vanadium tetraphosphide [C2/m] | r²SCAN | magnetic moment 0.0 μB per atom
Co2IrPd [P4/mmm] | r²SCAN | mean Bader atomic volume of cobalt 10.3 Å3 | mean Bader atomic volume of iridium 16.4 Å3 | mean Bader atomic volume of palladium 15.6 Å3
C22H13BrO3 [P-1] | r²SCAN+rVV10 | calculated bandgap 1.8 eV
PdPt15Zn4 intermetallic [P4/mmm] | r²SCAN | number of 4d electrons per palladium atom in filled states 9.2 | Pd 4d-band center vs. EF (occupied states) -2.87 eV | number of 5d electrons per platinum atom in filled states 9.0 | Pt 5d-band center vs. EF (occupied states) -3.36 eV | number of 3d electrons per zinc atom in filled states 10 | Zn 3d-band center vs. EF (occupied states) -7.17 eV
calcium bismuth vanadium oxide (CaBiVO5) [P2_1/c] | r²SCAN | energy spacing of the two uppermost valence bands 0.00 eV
calcium tin sulfide (Ca4SnS5) [I4] | r²SCAN shifted to the HSE06 gap | calculated optical absorption onset relative to Eg 0.22 eV | direct optical absorption onset E_onset at 10 μm⁻¹ 2.34 eV | optical absorption coefficient for vertical transitions at a wavelength of 589 nm 0.00 per μm | ideal PCE at 0.5 μm absorber thickness (direct transitions only) 13.9 %
NiAuZn3 intermetallic [P2_1/m] | r²SCAN | mean Bader atomic volume of nickel 13.1 Å3 | mean Bader atomic volume of gold 19.3 Å3 | mean Bader atomic volume of zinc 12.1 Å3
Y2Sn3 [P4/m] | r²SCAN | CIELAB lightness 81 | a* value 0.00 | CIELAB b* 0.00 | C* value in CIELAB color space 1